Calculated properties

Mg5Ge2N6 in Pmma; DFT-HSE06; total magnetic moment per atom: 0.00 μB per atom
NiRb3O3 in P2_1/c; r2SCAN+U (remark: the magnetic order is undecided); total magnetic moment per atom: 0.00 μB per atom
Hf2WTe2 in I4/mmm; optB88-vdW; total magnetic moment per atom: 0.00 μB per atom
Ni3Hg2TeO8 in C2/m; r2SCAN+U; total magnetic moment per atom: 0.00 μB per atom
CuPtZr2Hf2 in P4/mmm; DFT-r2SCAN; total magnetic moment per atom: 0.00 μB per atom
NiBa2TeO6 in P-3m1; r2SCAN+U; total magnetic moment per atom: 0.00 μB per atom
CdHgMgRb2Te4 in I222; r2SCAN+rVV10; total magnetic moment per atom: 0.00 μB per atom
LiAgIn2Te4 in I-4; DFT-r2SCAN; total magnetic moment per atom: 0.00 μB per atom
Co2O3 in R-3c; DFT-HSE06; total magnetic moment per atom: 0.00 μB per atom
HgAlSbTe in Pmm2; DFT-r2SCAN; total magnetic moment per atom: 0.00 μB per atom
SnBaO2 in Cc; DFT-r2SCAN; total magnetic moment per atom: 0.00 μB per atom
BiSbS3 in P2_1/m; DFT-r2SCAN; total magnetic moment per atom: 0.00 μB per atom
CaCo3O(PO4)3 in P21/m; r2SCAN+U; total magnetic moment per atom: 0.00 μB per atom
HfAs2Se2 in R-3m; r2SCAN+rVV10; total magnetic moment per atom: 0.00 μB per atom
Sc2SCl2 in P-31m; DFT-r2SCAN; total magnetic moment per atom: 0.00 μB per atom
LiNbO3-type ScFeO3; r2SCAN+U; total magnetic moment per atom: 0.00 μB per atom
NbTiYO6 in Pna2_1; DFT-r2SCAN; total magnetic moment per atom: 0.00 μB per atom
huebnerite WMnO4; r2SCAN+U; total magnetic moment per atom: 0.00 μB per atom
ZnHgCs2P2 in C2/m; DFT-HSE06; total magnetic moment per atom: 0.00 μB per atom
GaS in P2/m; DFT-r2SCAN; total magnetic moment per atom: 0.00 μB per atom
Sb2TeS2 in Pnma; r2SCAN+rVV10; total magnetic moment per atom: 0.00 μB per atom
CdSe2O5 in C2/c; r2SCAN+D4; total magnetic moment per atom: 0.00 μB per atom
Ta5NbSn2 in P-4m2; DFT-r2SCAN; total magnetic moment per atom: 0.00 μB per atom
Al3GaZn12Sb8Te10 in P1; DFT-r2SCAN; total magnetic moment per atom: 0.00 μB per atom
Cs4VSe4 in P42/nmc; DFT-r2SCAN (remark: the magnetic order is undecided); total magnetic moment per atom: 0.11 μB per atom
Cd2BaSb2 in Pnma; DFT-r2SCAN; total magnetic moment per atom: 0.00 μB per atom
RhSi2 in Fm-3m; DFT-PBEsol; total magnetic moment per atom: 0.00 μB per atom
NaCuAl2Te4 in I-4; r2SCAN+rVV10; total magnetic moment per atom: 0.00 μB per atom
SnPtS in R3; DFT-r2SCAN; total magnetic moment per atom: 0.00 μB per atom
CdMgCs2Br6 in Fm-3m; r2SCAN+rVV10; total magnetic moment per atom: 0.00 μB per atom
CuTeCl5 in C2; HSE06+D3; total magnetic moment per atom: 0.00 μB per atom
Sc6Se3S4 in R3; revTPSS; total magnetic moment per atom: 0.00 μB per atom